{"formula": "Au2GeS3", "sg": "Imm2, orthorhombic", "xc": "PBEsol", "D_calc [g/cm³]": 7.290, "⟨dNN⟩ [Å]": 2.319, "a-axis length [Å]": 4.060, "unit cell dimension b [Å]": 11.37, "unit-cell parameter c [Å]": 5.553, "shortest Au–X distance (X any atom) [Å]": 2.387}
{"formula": "NiGe", "sg": "F-43m", "xc": "PBEsol", "D_calc [g/cm³]": 6.052, "⟨dNN⟩ [Å]": 2.270, "a-axis length [Å]": 5.243, "shortest Ni–X distance (X any atom) [Å]": 2.270}